* wurtzite GaN in P63mc, Mo on Ga's site, charge +1, spin 1, about C3v symmetry, nucleus: Ga with 4 N at 1.93 to 1.99 Å, 3.17 Å from the atom with the most spin, mean of 3 alike: DD-PBE0 on HSE06 geometries (remark: the isotropic part lacks core polarization) isotropic hyperfine parameter a(⁶⁹Ga) 51.7 MHz, ⁶⁹Ga anisotropic hyperfine parameter b (A∥ = a + 2b) 2.67 MHz